{"formula": "α-cristobalite SiO2(101) with 4.9 single Si-OH groups per nm²", "case": "reaction O-Mn(C5H5)* + H2O → O-Mn(OH)* + CpH (co-reactant's ligand exchange; following O-H* + MnCp2 → O-Mn(C5H5)* + CpH; the grafted Mn is bonded to one O and one OH of the surface), 1.63 nm² surface cell", "xc": "r²SCAN+rVV10", "remark": "the reference surface isn't in its lowest form; the reference surface relaxed to a lower form", "q_Bader of the reacting Mn atom at the TS [e]": 1.48, "q_Bader of the reacting O atom at the TS [e]": -1.22, "q_Bader of the reacting H atom at the TS [e]": 0.41}